DFT results

Formula & Space group & System & Method & Remark & Result \\
\hline
Bi2Sn3Te6 & R-3m & (0001) surface & the study of adsorption in HSE06 (starting from r2SCAN's structures) & at this coverage & E_ads(H) from HSE06 1.22 eV \\
CaCu5-type LaCu5 (10-10) & - & - & the study of adsorption in HSE06 (starting from r2SCAN's structures) & - & E_ads(H) from HSE06 -0.78 eV \\
NbCuGe (1 1 1) & P4/nmm & - & the study of adsorption in HSE06 (starting from r2SCAN's structures) & - & E_ads(H) from HSE06 -0.701 eV; E_ads of CO (HSE06) -1.31 eV; difference in adsorption energy (H minus CO) at the HSE06 level 0.61 eV \\
Y3Au4Ga7 (0 0 1) & C2/m & - & the study of adsorption in HSE06 (starting from r2SCAN's structures) & - & E_ads(H) from HSE06 -0.363 eV \\
Cu2ZnSiS4 & Pmn21 & (010) surface & the study of adsorption in HSE06 (starting from r2SCAN's structures) & - & E_ads(H) from HSE06 1.50 eV \\
Ta2WRe (1 1 0) & Fm-3m & - & the study of adsorption in HSE06 (starting from r2SCAN's structures) & - & E_ads(H) from HSE06 -1.187 eV \\
InHf3N2 (0001) & P6_3/mmc & - & the study of adsorption in HSE06 (starting from r2SCAN's structures) & - & E_ads(H) from HSE06 -1.466 eV \\
Hf3BN2 & Immm & (010) surface & the study of adsorption in HSE06 (starting from r2SCAN's structures) & - & E_ads(H) from HSE06 -0.537 eV \\
LiPdIn2 (1 1 0) & Fm-3m & - & the study of adsorption in HSE06 (starting from r2SCAN's structures) & - & E_ads(H) from HSE06 0.11 eV; E_ads(S) from HSE06 -1.602 eV; E_ads(H) − E_ads(S) (HSE06) 1.71 eV \\
CaGa2P2 (10-10) & P6_3/mmc & - & the study of adsorption in HSE06 (starting from r2SCAN+rVV10's structures) & - & E_ads(H) from HSE06 -0.46 eV \\
HgBeS2 (1 1 0) & I-42d & - & the study of adsorption in HSE06 (starting from r2SCAN's structures) & - & E_ads(H) from HSE06 0.94 eV \\
MgZnO2 (11-20) & P3m1 & - & the study of adsorption in HSE06 (starting from r2SCAN's structures) & at this coverage & E_ads(H) from HSE06 0.73 eV \\
InSiS3 (0001) & P-31m & - & the study of adsorption in HSE06 (starting from r2SCAN's structures) & - & E_ads(H) from HSE06 1.42 eV \\
HfRuSi & Ima2 & (231) surface & the study of adsorption in HSE06 (starting from r2SCAN's structures) & - & E_ads(H) from HSE06 -1.253 eV \\
tetradymite Bi2Te2S (0001) & - & - & the study of adsorption in HSE06 (starting from r2SCAN+rVV10's structures) & at this coverage & E_ads(H) from HSE06 1.44 eV \\
SrPdIn (1 0 1) & Pnma & - & the study of adsorption in HSE06 (starting from r2SCAN's structures) & - & E_ads(H) from HSE06 -0.29 eV; E_ads(S) from HSE06 -1.961 eV; E_ads(H) − E_ads(S) (HSE06) 1.67 eV \\